Calculated properties

rev-vdW-DF2 predicts that HfZrSnSe6 [R-3, no. 148] has a formation enthalpy of -0.98 eV per atom.
r2SCAN+D3(BJ) gives LiCuCl3 [Cmc2_1, no. 36] a formation enthalpy of -1.25 eV per atom.
PBEsol gives RbIBr6 [R-3m, no. 166] a formation enthalpy of -0.67 eV per atom.
SCAN predicts that Hf2FeCo [P4/mmm, no. 123] (remark: doubtful: it includes the strain energy of another functional's geometry) has a formation enthalpy of -0.39 eV per atom.
r2SCAN predicts that Ru4Ni [I4/m, no. 87] (remark: doubtful: it includes the strain energy of another functional's geometry) has a formation enthalpy of 0.31 eV per atom.
PBEsol predicts that Sb3Te4 [P6_3/m, no. 176] has a formation enthalpy of 0.05 eV per atom.
rVV10 predicts that Zr2Ru3Ni [R-3m, no. 166] has a formation enthalpy of -0.37 eV per atom.
PBEsol gives NaWF6 [Fm-3m, no. 225] (remark: doubtful: a missing or small moment may come from starting with too little spin, or none) a formation enthalpy of -2.65 eV per atom. When NaWF6 (phase not stated) is measured, the formation enthalpy is -2.864 eV/atom (single crystal).
LDA predicts that Al3Ni4 [I4/mmm, no. 139] (remark: doubtful: it includes the strain energy of another functional's geometry) has a formation enthalpy of -0.45 eV per atom.
PET-OMAD-S (machine-learned potential) gives Ga5Al3N4As4 [R3m] a formation enthalpy of -0.26 eV per atom.
MACE-MPA-0 (machine-learned potential) gives MgPbZn2Se4 [I-42m, no. 121] a formation enthalpy of -0.70 eV per atom.
PBEsol gives RuMoN2 [R-3m, no. 166] a formation enthalpy of 0.15 eV per atom.
WC predicts that Mo3NbCN3 [Amm2, no. 38] (remark: doubtful: it includes the strain energy of another functional's geometry) has a formation enthalpy of -0.65 eV per atom.
LDA gives RbCaRhF6 [F-43m, no. 216] a formation enthalpy of -2.85 eV per atom.
rev-vdW-DF2 predicts that HfSeS4 [P2/m] has a formation enthalpy of -0.76 eV per atom.
LDA predicts that Ti3NbN2 [Imma, no. 74] (remark: doubtful: it includes the strain energy of another functional's geometry) has a formation enthalpy of -1.67 eV per atom.